First-principles data

When Mn₂CsF₆ (Imma) is calculated with r2SCAN+U, the mass per unit volume is 3.97 g cm⁻³ and the E_compound − E_competing phases is -4 meV atom⁻¹.
We ran DFT-PBE on AlTaO4 (Cmmm) and found that its mass per unit volume is 7.09 g cm⁻³, its E_compound − E_competing phases is 68 meV atom⁻¹ and its cohesive energy is 6.87 eV atom⁻¹. Experimentally, AlTaO4 (alumotantite, Pbcn) has a density of 7.47 g/cm³.
We ran r2SCAN+U on NiZnLa₃SrO₈ (Cm) and found that its mass per unit volume is 6.72 g cm⁻³ and its E_compound − E_competing phases is 7 meV atom⁻¹.
When Au₃CsSe₂ (P3̄m1) is calculated with DFT (r2SCAN), the mass per unit volume is 7.75 g cm⁻³, the E_compound − E_competing phases is -31 meV atom⁻¹ and the cohesive energy is 3.20 eV atom⁻¹.
We ran DFT (r2SCAN) on PdGd₂BaO₅ (P4/mbm) and found that its mass per unit volume is 8.25 g cm⁻³, its E_compound − E_competing phases is -24 meV atom⁻¹ and its cohesive energy is 6.05 eV atom⁻¹.
When VO2 (Amm2) is calculated with r2SCAN+U, the mass per unit volume is 4.65 g cm⁻³. In the lab, VO2 (P21/c) shows a density of 4.68 g/cm³.
When Co₄MnP (P3m1) is calculated with DFT (r2SCAN), the mass per unit volume is 8.09 g cm⁻³, the E_compound − E_competing phases is 152 meV atom⁻¹, the cohesive energy is 4.42 eV atom⁻¹ and the total density of states (TDOS) at EF is 0.65 per eV per atom.
We ran r2SCAN+U on FeRbO₃ (P6₃/mmc) and found that its mass per unit volume is 4.13 g cm⁻³ and its E_compound − E_competing phases is 110 meV atom⁻¹.
When Lu2CuSe3Br (P3m1) is calculated with r2SCAN+rVV10, the mass per unit volume is 7.02 g cm⁻³, the E_compound − E_competing phases is 66 meV atom⁻¹ and the cohesive energy is 4.88 eV atom⁻¹.
When CeCoZn (Pnma) is calculated with DFT (r2SCAN), the mass per unit volume is 8.19 g cm⁻³, the E_compound − E_competing phases is 8 meV atom⁻¹, the cohesive energy is 3.68 eV atom⁻¹ and the total density of states (TDOS) at EF is 0.93 per eV per atom.
When CdLi₂Ge (P6₃/mmc) is calculated with DFT (r2SCAN), the mass per unit volume is 4.47 g cm⁻³, the E_compound − E_competing phases is -25 meV atom⁻¹, the cohesive energy is 2.36 eV atom⁻¹ and the total density of states (TDOS) at EF is 0.07 per eV per atom.
We ran DFT (r2SCAN) on gamma′-Co₃Ta (spin-unpolarized) and found that its mass per unit volume is 12.73 g cm⁻³, its cohesive energy is 5.59 eV atom⁻¹ and its total density of states (TDOS) at EF is 0.62 per eV per atom. When Co3Ta (α, Cu3Au type, Pm-3m) is measured, the density is 12.25 g/cm³ (X-ray density, metastable phase, X-ray diffraction).